{"compound": "interstitial Co in amorphous As2Se3", "system": "charge state q = 0, arithmetic mean over cells", "method": "r²SCAN", "remark": "a learned potential made the glass", "Bader charge on the cobalt (Co) atom at the migration transition state [e]": 0.65, "M_tot (migration transition state) [μB]": 2, "Co nearest-neighbor distance at the top of the migration barrier [angstrom]": 2.37, "strain energy of the glass at the transition state of migration [eV]": 1.68}
{"compound": "ZrC", "space_group": "Fm-3m", "system": "Co diffusion by exchange with a vacancy, substituting for Zr, as a complex with a vacant Zr site", "method": "r²SCAN", "Q_Bader(Co), lowest-energy state [e]": 0.49, "magnetic moment of the cobalt atom in the minimum-energy configuration [μB]": 0.82, "defect relaxation volume in the ground state [Å^3]": 2.4, "closest Co-C contact in the lowest-energy structure [angstrom]": 1.76}
{"compound": "bare (0001)-oriented cobalt surface", "system": "surface Co atom (bonded to 9 Co, and to S of the adsorbate; 0.1 Å above the adsorbate-free surface's top heavy atom; one of 3 alike) beside reacted SOCl2 (split into S (on Co), O (on Co) and 2 × Cl (on Co)), surface concentration Γ = 1.19 nm⁻²", "method": "r2SCAN on r2SCAN+rVV10 geometries", "remark": "other products may be lower", "net Bader charge of the cobalt atom in the ground state [e]": 0.14, "Bader charge of Co with the core hole (hole charge included) [e]": 0.00, "site-resolved Co spin moment in the electronic ground state [μB]": 1.78, "local spin moment of Co in the presence of the core hole [μB]": 0.45, "highest minus lowest initial-state Co 2p3/2 core-level shift (CLS) among like atoms [eV]": 0.06}